Simulation summary

At the PBE level, a neutral Ti interstitial in Ba2SnTiO6 (Amm2) (30-atom cell, from the pure elements) (remark: doubtful) shows a formation enthalpy of 3.80 eV. At the r²SCAN level, a neutral O vacancy in ScAlO3 (R3c) (40-atom cell, from the pure elements) shows a formation enthalpy of 7.07 eV. At the PBE level, a neutral O-site vacancy in hexagonal dilithium peroxide (32-atom supercell, O-rich conditions) shows a formation enthalpy of 0.70 eV. According to MACE-MPA-0 (machine-learned potential), a neutral O vacancy (3-fold site) in a sheet of PdSeO3 (20-atom cell, from the pure elements) has a formation enthalpy of 2.44 eV. At the PBEsol level, a neutral Sn vacancy in NbSnS2 (P63/mmc) (32-atom cell, from the pure elements) (remark: doubtful: it includes the strain energy of another functional's geometry) shows a formation enthalpy of 1.14 eV. At the SevenNet-l3i5 (machine-learned potential) level, neutral antisite Si on the Ge sublattice (site 2 of 2) in GeSi2N4 (Pm) (relative to the pure elements, supercell of 28 atoms) shows a formation enthalpy of -2.51 eV. According to PBEsol, a neutral O-site vacancy (3-fold site) in monoclinic zirconium(IV) oxide (P21/c) (24-atom supercell, Zr-rich conditions) has a formation enthalpy of 0.96 eV. According to PET-OMat-S (machine-learned potential), a neutral native C interstitial in NbMoC2 (P-3m1) (relative to the pure elements, supercell of 36 atoms) has a formation enthalpy of 2.61 eV.